Computed values

Task: estimate the DFT (r2SCAN) result for a silver atom occupying a gold lattice site (next to 4 Al, 1 Au and 5 Mn) in Mn₂Au₃Al (P4mm, #99) (1 in 12).
Answer: lattice parameter a 3.425 Å, unit cell dimension c 8.459 Å, ⟨dNN⟩ (dopant site, 10-fold coordination) 2.830 Å and change in average atomic volume 0.063 %

Task: estimate the MACE-MPA-0 (machine-learned potential) result for the (100) surface plane of BaCo₂Si₂ (I4/mmm, #139) (7.8 Å film).
Answer: E_surf 1.22 J/m^2